With PET-MAD-S 1.6 (machine-learned potential), we obtain for the (001) facet of Ti$_{3}$Sn (Cmcm) (7.0 Å film) an E$_{surf}$ of 1.74 J/m².